Computed values

PdNi2 in P-3m1, -0.75% biaxial strain in the (0001) plane by GGA-PBEsol => unit cell dimension a 2.578 Å, cell parameter along the c axis 6.192 Å, density 10.43 g/cc, mean nearest-neighbour (NN) spacing 2.470 Å, smallest first-neighbour distance of nickel 2.416 Å, maximum distance from Ni to its first-shell neighbors 2.611 Å